Calculated properties

CsAlSe2 (C2/c) was studied in DFT-r2SCAN, where its E_form equals -1.40 eV/atom.